{"compound": "In16ON16", "space_group": "P1", "system": "no spin", "method": "r2SCAN", "calculated band-gap energy [eV]": 0.00}
{"compound": "Sr₂TaN₃", "space_group": "C2/c, No. 15", "method": "HSE06", "calculated band-gap energy [eV]": 3.52}
{"compound": "ordered HgSe₀.₅S₀.₅", "space_group": "P3m1, No. 156", "method": "HSE06", "calculated band-gap energy [eV]": 0.00}
{"compound": "SrSn₃O₄", "space_group": "P-62c, No. 190", "method": "DD-r2SCANH with spin-orbit coupling", "calculated band-gap energy [eV]": 2.84}
{"compound": "Hg₁₅Cd₁₆ZnO₃₂", "space_group": "C2/m, No. 12", "method": "r2SCANh", "calculated band-gap energy [eV]": 1.80}
{"compound": "TaVI6", "space_group": "R3", "method": "HSE06", "calculated band-gap energy [eV]": 1.07}
{"compound": "Mg8Hg7PbSi16As32", "space_group": "I-4", "method": "r2SCANh", "calculated band-gap energy [eV]": 0.68}
{"compound": "TaGe₃₈Sb₇I₈", "space_group": "R3, No. 146", "method": "HSEsol", "calculated band-gap energy [eV]": 1.26}